Calculated properties

## monoclinic Cd6SeS3Te2 in C2, No. 5, +1.2% shear strain between [100] and [010]
r²SCAN results
remark: without LO-TO splitting
highest optical phonon frequency at Γ: 266 cm^-1

## cubic MgTiZnPt in F-43m, No. 216
GGA-PBEsol results
remark: without LO-TO splitting
highest optical phonon frequency at Γ: 300 cm^-1